HfPtZn (P$\bar{6}$2m, #189) | DFT (r2SCAN) | absolute value of eQV_zz/h at the zinc nucleus 4.66 MHz | highest nuclear quadrupole resonance frequency of zinc 1.39 MHz
LaAsS (Pnma) | hybrid DFT (HSE06) | calculated bandgap energy 0.63 eV
K$_{4}$SrPu$_{3}$O$_{12}$ (Im$\bar{3}$m, #229) | DFT (r2SCAN) | electron effective mass m$_{n}$* (density of states) 9.7 m_e | effective conduction band density of states (300 K) 7.6e+20 cm^-3 | CB1–CB2 separation within the CBM spin channel 0.00 eV | exchange splitting between the conduction band minima of the two spin channels 1.07 eV | hole mass 1.4 m_e | hole DOS effective mass 1.3 m_e
TiIr$_{3}$B$_{4}$ (P6$_{3}$/m, #176) | DFT (r2SCAN) | titanium 3d density of states at the Fermi energy per eV per titanium atom 1.46 | iridium 5d density of states at the Fermi energy per eV per iridium atom 0.37 | boron 2p density of states at the Fermi energy per eV per boron atom 0.13
Al6Ge5 (R-3c) | DFT (r2SCAN) | 11 component of the elastic stiffness tensor in Voigt notation 143 GPa | 12 component of the elastic stiffness tensor in Voigt notation 39.0 GPa | 13 component of the elastic stiffness tensor in Voigt notation 32.4 GPa | 33 component of the elastic stiffness tensor in Voigt notation 174 GPa | 44 component of the elastic stiffness tensor in Voigt notation 41.9 GPa | 14 component of the elastic stiffness tensor in Voigt notation -0.4 GPa
GdZnAl (P6$_{3}$/mmc, #194) | DFT (r2SCAN) | unscreened free-carrier plasma energy ħω_p 4.55 eV | lowest unscreened intraband plasma energy over electric-field directions 3.67 eV | lowest volume plasmon energy E$_{p}$ 13.86 eV | solar absorptance α$_{s}$ (opaque) 47 % | VLT (10 nm film) 31 % | width of the photon-energy range with hyperbolic dispersion 0.00 eV
ordered MnCo$_{2}$Ge$_{0.25}$Si$_{0.75}$ (R$\bar{3}$m, #166) | DFT (r2SCAN) | magnetic moment 1.25 Bohr magnetons per atom
Tl$_{3}$YPu$_{2}$Te$_{6}$ (C2/m, #12) | r2SCAN+rVV10 | mean atomic volume 35.1 Å^3/atom
Ba$_{8}$PtAu$_{3}$ (C222, #21) | DFT (r2SCAN) | minimum barium–platinum bond distance d$_{min}$ 3.13 angstrom | minimum barium–gold bond distance d$_{min}$ 3.26 angstrom
MnNiRuZn (P4mm, #99) | DFT (r2SCAN) | real permittivity ε′ at 633 nm 0.50 | ε$_{2}$ at 633 nm 31
Ag6GeF12 (R-3) | DFT (r2SCAN) | avg. Bader vol. (Ag) 18.4 Å^3 | avg. Bader vol. (Ge) 5.5 Å^3 | avg. Bader vol. (F) 13.5 Å^3
ordered ZrCuGe$_{0.5}$Si$_{0.5}$As (P$\bar{4}$m2, #115) | DFT (r2SCAN) | interband part of Im ε(ω) at a photon energy of 3 eV 15 | interband part of Im ε(ω) at a photon energy of 5 eV 12